Simulation summary

We ran PBEsol on Hf2Mo3Pt (R-3m) and found that its elastic stiffness c33 is 357.6 GPa, its elastic stiffness c44 is 71.13 GPa, its Hill-averaged Poisson ratio is 0.347, its longitudinal acoustic velocity (polycrystalline average) is 4.856 km/s, its v_t (polycrystal) is 2.351 km/s and its elastic Debye temperature θ_D is 304.3 K.
We ran HSE12s on tetragonal SrCa₂Si (P4/mmm) and found that its elastic stiffness c33 is 38.69 GPa, its elastic stiffness c44 is 15.78 GPa, its Hill-averaged Poisson ratio is 0.221, its longitudinal acoustic velocity (polycrystalline average) is 4.356 km/s, its v_t (polycrystal) is 2.607 km/s and its elastic Debye temperature θ_D is 262.5 K.
We ran HSE06 on CaLa2Zn3 (P4/mmm) and found that its elastic stiffness c33 is 69.11 GPa, its elastic stiffness c44 is 29.07 GPa, its Hill-averaged Poisson ratio is 0.232, its longitudinal acoustic velocity (polycrystalline average) is 3.758 km/s, its v_t (polycrystal) is 2.221 km/s and its elastic Debye temperature θ_D is 245.2 K.
We ran PBEsol on hexagonal Mg₃AgAl₃Ge₂ (P6̄2m) and found that its elastic stiffness c33 is 137.3 GPa, its elastic stiffness c44 is 30.26 GPa, its Hill-averaged Poisson ratio is 0.279, its longitudinal acoustic velocity (polycrystalline average) is 5.416 km/s, its v_t (polycrystal) is 2.999 km/s and its elastic Debye temperature θ_D is 378.8 K.